Calculated properties

We ran LAK on r²SCAN geometries on an O atom (bonded to 1 In, 1 Ga and 2 Zn; 2.47 Å from the defect) at interstitial H (charge -1; as a hydroxyl; nearest metals In at 2.5 Å, Zn at 2.6 Å, In at 2.6 Å, Ga at 2.8 Å and Zn at 2.8 Å) in InGaZnO4 quenched into the amorphous state at 3 K ps⁻¹ (remark: such values missed their lab check; a learned potential made the glass; it may ionize in a larger cell; metals trap two of the electrons, and in HSE06 such forms are almost never as stable as charge +1) and found that its quadrupole coupling C_Q of ¹⁷O is 3.11 MHz.